Q: What does HISS give for a Si dangling bond (backed by two Si and one Ge, a model of the Pb1 centre) near the interface of SiO2 on Si0.5Ge0.5(001) strained to Si (1.0 Å into the Si0.5Ge0.5 from interface 1, total charge +1, reaction: Si-H → bare Si + H in a nearby bond) (remark: one path at one site in one model; the same calculation in HSE06 missed its lab check)?
A: The energy of the transition state relative to the neutral passivated site alone and a hole at the valence edge of Si0.5Ge0.5 is 2.79 eV and the energy of the final state relative to the neutral passivated site alone and a hole at the valence edge of Si0.5Ge0.5 is 2.05 eV.